Simulation summary

Compound	Space group	System	Functional	Remark	Result
a free-standing (100) film of 6 cation layers cut from monoclinic (P21/c) Hf0.5Zr0.5O2	-	Hf and Zr in alternate planes, with 1 × (O replaced by 2 F) on each face per 27 Å² cell	LDA on r2SCAN+rVV10 geometries	not checked against measurements	surface energy γ (mean of both faces, relative to the crystal and free HF and H2O at 0 K) 0.48 J/m2; energy measured from bulk monoclinic (P21/c) and reservoirs of free HF and H<sub>2</sub>O at 0 K 136.1 meV per cation; energy of the exchange reaction between the bare film and HF, evolving H<sub>2</sub>O, per O replaced by 2 F (negative if exothermic) -2.467 eV; magnitude of the vacuum-level step across the film 0.11 eV
amorphous In-Ga-Zn oxide (In:Ga:Zn = 4:2:3)	-	O atom (neighbours Ga at 1.89 Å (which has 5 O), Zn at 2.08 Å (5 O), In at 2.10 Å (6 O), In at 2.26 Å (6 O)), defect-free, quenched sample 4, 1 eV broadening, energy scale calibrated to ZnO's measured peak	r2SCAN with half a core hole	such values missed their lab check; a learned potential made the glass	photon energy at which the O K-edge absorption cross section first reaches 0.25 Mb 531.89 eV; intensity-weighted mean energy of the O K-edge absorption (528–548 eV) 539.19 eV; oxygen K-edge absorption peak energy (1st of 6 peaks) 534.0 eV; O K-edge NEXAFS peak energy (2nd peak out of 6) 537.4 eV; photon energy at the 3rd of 6 O K-edge absorption maxima 539.3 eV; O K-edge XAS peak position (4th of 6 peaks) 541.4 eV
Si(111) with 100% of its topmost atoms present as Si–H (one H each)	-	gain peak (mostly the Si-H stretch of SiH bonded to three Si; the higher in wavenumber of 2 such) in the infrared difference spectrum (after less before, reacting groups only, field normal to the surface, 20 cm-1 line width) of the step Si-H* + SiMe3(NMe2) → Si-SiMe3* + HNMe2, 1.2 nm² surface cell	r2SCAN+rVV10	the product may have lower forms	harmonic vibrational frequency 2178 cm⁻¹
alpha-Al<sub>2</sub>O<sub>3</sub>	R-3c	aluminum-site carbon adjacent to a vacant aluminum site (C<sub>Al</sub>–Vac<sub>Al</sub>), charge 0, spin 1, about C1 symmetry, nucleus: O with 4 Al at 1.85 to 2.07 Å, 2.45 Å from the atom with the most spin	PBEsol on HSE06 geometries	the ground state is unsure	¹⁷O isotropic hyperfine coupling constant -5.19 MHz; b(¹⁷O) in A∥ = a + 2b -12.2 MHz; N↑ − N↓ in the atom's Voronoi cell 0.153 electrons
a-InGaZnO<sub>4</sub> at a low density of 5.24 g/cm³	-	Zn atom (bonded to 4 O; 2.38 Å from the defect) at an O vacancy holding two H (charge +2; as one H on metal and a hydroxyl; the missing O was bonded to 2 Ga and 1 Zn; nearest metals Ga at 1.8 Å, Zn at 2.0 Å, Ga at 2.7 Å, Zn at 3.1 Å and Zn at 3.6 Å)	r2SCAN	not checked against measurements; a learned potential made the glass; without the cell's charged background, about 0.2 eV higher per unit of positive charge; with the core hole its sign may differ	Zn 1s XPS binding energy shift (initial-state approximation) referenced to the mean of all Zn sites in the defect-free film 0.31 eV; change in the atom's initial-state Zn 1s binding energy on introducing the defect 0.69 eV
ion-pair production in the gas phase (e + SiHBr<sub>3</sub> → SiBr<sub>3</sub>⁺ + H⁻ + e)	-	-	CCSD(T)//ωB97X-D3(BJ)	not checked against measurements	thermochemical threshold E<sub>th</sub>(0 K) 10.62 eV
reaction Ti(CH3CH(CH3)O)(NH3)* → Ti(CH3CH(CH3)OH)(NH2)* on N/Ti-terminated TiN(100)	-	-	rev-vdW-DF2	a reactant or product has no intact minimum	d<sub>TS</sub>(N-H), breaking bond 1.39 Å; O-H separation at the saddle point for the nascent bond 1.19 Å; imaginary frequency of the transition state (magnitude, rigid slab) 1057 cm⁻¹; net QTAIM charge on the adsorbate in the transition state 0.35 e; ZPE(TS) − ZPE(reactant state) -0.10 eV
the gas-phase reaction Rh(Me-amd)(C2H4)2 → Rh(Me-amd)(C2H4) + C2H4	-	Me-amd: N,N'-dimethylacetamidinato	PBE0-D3(BJ)	-	shortest Rh-C bond length to the leaving ligand in the reactant 2.105 Å; largest Rh-C separation between the centre and the leaving ligand in the reactant 2.109 Å; Σ(Wiberg-Mayer bond orders) to the leaving ligand 1.06; net charge on the dissociating ligand in the undissociated reactant from Bader analysis -0.10 e; electronic bond dissociation energy without fragment relaxation 219 kJ/mol
clean (10-10) surface of AlN	-	recoil ejection of N from the surface, single trajectory, N bonded to 4 Al atoms of the slab and 0.84 Å lower than the highest atom, given 12.51 eV of kinetic energy along the outward normal, 0.93 nm² supercell, T = 0 K	r2SCAN molecular dynamics	-	magnetic moment from the spin density inside the N's atomic spheres at a simulation time of 4.18 fs 0.00 Bohr magnetons; magnetic moment from the spin density inside the N's atomic spheres at a simulation time of 8.67 fs 0.00 Bohr magnetons; magnetic moment from the spin density inside the N's atomic spheres at a simulation time of 12.77 fs 0.00 Bohr magnetons; magnetic moment from the spin density inside the N's atomic spheres at a simulation time of 18.54 fs 0.96 Bohr magnetons; magnetic moment from the spin density inside the N's atomic spheres at a simulation time of 25.34 fs 1.14 Bohr magnetons; magnetic moment from the spin density inside the N's atomic spheres at a simulation time of 32.28 fs 1.28 Bohr magnetons
reaction cyclo[CH(SiI3)CHCHCHCH]* → cyclo[CH(SiI2)CHCHCHCH]* + I* on Si-terminated hexagonal MoSi2(10-11)	-	-	optB88-vdW//rev-vdW-DF2	not checked against measurements; the surface itself rearranges	ΔE<sub>rxn</sub> (species adsorbed separately) -0.97 eV
a-In–Ga–Zn–O with cation ratio In:Ga:Zn = 1:1:2	-	12 non-hydroxyl O atoms (those within 4 Å of the defect) at interstitial H (charge +1; as a hydroxyl; nearest metals In at 2.5 Å, In at 2.6 Å, Zn at 2.7 Å, In at 2.8 Å and Zn at 2.8 Å)	r2SCAN	not checked against measurements; a learned potential made the glass; without the cell's charged background, about 0.2 eV higher per unit of positive charge	average defect-induced change in the initial-state O 1s binding energy of the same atoms 0.08 eV
amorphous Ga-Zn-O with Ga:Zn = 5:1	-	Ga atom (bonded to 4 O at 1.77 to 1.88 Å) (the lower in coupling of 2 such), quenched sample no. 2, free of defects	r2SCAN	such values missed their lab check; a learned potential made the glass; the sign means little, as η is near 1	quadrupole interaction constant C_Q of the ⁷¹Ga nucleus -24.7 MHz; quadrupolar asymmetry 0.97
zinc-blende GaP	F-43m	Zr on Ga's site, charge +1, no free-carrier scattering, 1e20 defects/cm³	HSE06 (partly with r2SCAN force constants) + T-matrix and Boltzmann transport	the same calculation in r2SCAN missed its lab check on dopants that give free carriers; the defect's scattering is probably a little low; from a small supercell, whose images affect the defect strongly	lattice thermal conductivity at 300 K with defect scattering from force-constant changes only 43.0 W m⁻¹ K⁻¹
gaseous SiH2Br	-	name: bromosilyl radical	B2GP-PLYP-D3(BJ)//ωB97X-D3(BJ)	-	IP_ad 7.73 eV
PtMgSr	Pnma	crystal structure from r2SCAN, cell edges b, a, c in order of increasing length	r2SCAN with spin–orbit coupling	-	ρ₀λ product along a (constant mean free path approximation) 28.5 ×10⁻¹⁶ Ω m²; ρλ along the b axis at constant λ 22.9 ×10⁻¹⁶ Ω m²; resistivity–mean free path product for transport along c, constant-λ approximation 27.1 ×10⁻¹⁶ Ω m²; constant-mean-free-path ρλ (harmonic mean over the three principal axes) 25.9 ×10⁻¹⁶ Ω m²
glassy Si<sub>2</sub>N<sub>2</sub>O	-	reaction Si-N + H2O → Si-OH + H-N of one molecule with one Si-N bond, mean from a sample of 3 typical bonds	rev-vdW-DF2 on r2SCAN+rVV10 geometries	the same calculation in r2SCAN+rVV10 missed its lab check on reaction energies; a learned potential made the glass; at some sites the attacked bond doesn't fully break	reaction energy relative to the gas-phase molecule and the pristine glass (negative = exothermic) 0.98 eV